Simulation summary

Q: What does r2SCAN+U give for F6KNiRb2 (I4/mmm, #139)?
A: The computed band-gap energy is 1.1 eV.

Task: estimate the r2SCAN+rVV10 result for Ca4Ni3C18 (P-3m1).
Answer: mass density 3.19 g/cm^3, E_compound − E_competing phases 105 meV/atom, energy of cohesion 6.55 eV atom⁻¹ and DOS at the Fermi level 0.31 per eV per atom

Q: What does r2SCAN linear response give for Mn2FeSi (F-43m) (transition: Curie)?
A: The Weiss constant θ from linear-response Jij is -1694 K, the energy width of the spin-wave dispersion from a linear-response (LR) calculation is 436 meV and the spin stiffness D from linear-response theory is 566 meV Å².

Q: What does PBEsol give for Ti3O (Immm)?
A: The ΔHf is -1.4 eV atom⁻¹.

Q: What does r2SCAN give for GdPPt (P-6m2, #187)?
A: The mean atomic volume is 19 Å^3/atom.

Task: estimate the DD-r2SCANH with spin-orbit coupling result for F4KTl (P2_1/m, #11).
Answer: difference between the lowest direct and fundamental band gaps (E_dir − Eg) in DD-r2SCANH 0.04 eV

Task: estimate the r2SCAN+rVV10 result for As2Na2OSc2 (I4/mmm, #139).
Answer: mean atomic volume 20 Å^3/atom

In experiments on FeGaO3 (Pna21), the density is 5330 kg/m³.
Q: What does r2SCAN+U give for orthorhombic FeGaO3?
A: The mass density is 5.51 g/cm^3 and the E_compound − E_competing phases is 10 meV/atom.

Q: What does r2SCAN give for NaNbS6 (Cc, #9)?
A: The ΔHf is -0.8 eV atom⁻¹.

Q: What does r2SCAN give for CuFeO5P (C2/c, #15)?
A: The mass density is 4.35 g/cm^3, the E_compound − E_competing phases is 32 meV/atom and the energy of cohesion is 5.03 eV atom⁻¹.

Q: What does r2SCAN give for AuBeRbS2 (Cccm, #66)?
A: The ΔHf is -1.0 eV atom⁻¹.

Task: estimate the r2SCAN result for MnAuSe4 (P2/m) (remark: the magnetic order is undecided).
Answer: largest local moment 3.96 μB, μ0M 0.33 T, absolute spin polarisation at the Fermi level 94 % and energy by which FM order is favored over the best competing order 2 meV per magnetic atom